Computed values

AlIn2Sb3 (Imm2) / HSE06 hybrid DFT / E_form: 0.00 eV atom⁻¹